## SnSi3C4 (#156), under biaxial strain of +1.5% in the (0001) plane
GFN1-xTB (tight binding) results
strain energy: 7.883 meV per atom
mean in-plane stress σ∥ (positive = tensile): 6.973 GPa

## Cs4PbSnSe6 (#8)
DFT-LDA results
formation enthalpy: -0.93 eV per atom

## Sc3W3Sb2 (#38), at 2 gigapascals
r2SCAN meta-GGA results
calculated E_gap: 0.00 eV

## MgZnSe2 (#160), uniaxially strained by +0.5% along [11-20]
PET-OMat-S+D3(BJ) (machine-learned potential) results
average volume per atom: 24.3 A^3/atom

## SnO2 (#154)
GGA-PBE results
E − E(P6222): -71.42 meV per atom

## Si7Ge (#215)
GFN1-xTB (tight binding) results
average volume per atom: 22.3 A^3/atom

## AlVS4 (#82)
GGA-PBEsol results
volumetric mass density: 2.573 g/cm3
mean nearest-neighbour (NN) spacing: 2.167 angstrom
lattice constant a: 5.250 angstrom
c: 9.655 angstrom
⟨d⟩ from the S site to its 2 NNs: 2.207 angstrom

## Ba2SrTi3O9 (Cmmm)
GGA-PBEsol results
largest Ti–ligand distance in the first coordination shell: 1.997 angstrom

## ScPb2SbO6 (Imm2), -1.6% biaxial strain in the (100) plane
GGA-PBE results
orientationally averaged effective hole mass (harmonic average): 0.654 m0
strain energy: 5.146 meV per atom
mean in-plane stress σ∥ (positive = tensile): -3.659 GPa

## HfNb3N4 (#44), under biaxial strain of +2% in the (100) plane
r2SCAN meta-GGA results
electronic DOS in a window of about ±0.2 eV centered on the Fermi energy: 0.346 states/eV per atom
strain energy: 16.80 meV per atom
mean in-plane stress σ∥ (positive = tensile): 12.21 GPa

## CoRh4Al5 (#83)
PET-OMat-S (machine-learned potential) results
bulk elastic modulus: 186 GPa

## Pt3Zn3SnSb (Pmm2), +0.75% biaxial strain in the (100) plane
DFT-LDA results
electronic DOS in a window of about ±0.2 eV centered on the Fermi energy: 0.292 states/eV per atom

## Hf3N2 (#160), under biaxial strain of +1.5% in the (0001) plane
GGA-PBE results
strain perpendicular to the (0001) plane: -1.052 %

## Hf3ZrO8 (#38), same cell size and shape as Hf3TiO8
GGA-PBEsol results
electron band mass: 0.95 m0

## α-LiGaO2 (#166)
PET-OMat-S (machine-learned potential) results
lowest zone-centre optic mode frequency (negative when imaginary): 177.1 cm-1

## Al4B4N7Sb (#25)
DFT-LDA results
remark: doubtful: it includes the strain energy of another functional's geometry
formation enthalpy: -0.60 eV per atom

## L12 Ni3Fe
GGA-PBEsol results
electronic DOS in a window of about ±0.2 eV centered on the Fermi energy: 0.718 states/eV per atom
mean Fermi velocity ⟨vF⟩: 3.077 10⁵ m/s
spin polarization ratio near the Fermi energy: -57.15 %
maximum spin magnetic moment on a single atom: 2.867 μ_B
measured: ordered moment = 3 μB (for Fe, ordered alloy, approximate value, neutron scattering)

## Y3Sc2InAs6 (#156)
GGA-PBEsol results
electronic DOS in a window of about ±0.4 eV centered on the Fermi energy: 0.208 states/eV per atom
VRH shear modulus G: 43.19 GPa
VRH Young's modulus: 110.6 GPa
elastic stiffness coefficient c11: 144.7 GPa
elastic stiffness coefficient c12: 46.73 GPa
elastic stiffness coefficient c13: 59.42 GPa

## In2AgSn (#123)
GGA-PBE results
volumetric mass density: 7.877 g/cm3
mean nearest-neighbour (NN) spacing: 3.106 angstrom
lattice constant a: 3.312 angstrom
c: 8.766 angstrom
⟨d⟩ from the Ag site to its 12 NNs: 3.129 angstrom

## Fe3TeO6 (#146)
GGA-PBEsol results
average volume per atom: 11.0 A^3/atom

## AlSc3N4 (#47)
HSE06 hybrid DFT results
calculated E_gap: 1.34 eV

## BiInS3, 2D sheet
GGA-PBEsol results
remark: doubtful
CBM depth below vacuum: 4.78 eV

## Ba2SnPbO6 (P4/mmm), P4/mmm order with 33% unlike pairs
GGA-PBEsol results
remark: doubtful: it includes the strain energy of another functional's geometry
ΔE relative to the Fm-3m configuration: 6.383 meV per atom

## LuTaO4 (#65)
GGA-PBEsol results
remark: without LO-TO splitting
highest phonon wavenumber at q = 0 (without LO–TO splitting): 808 cm-1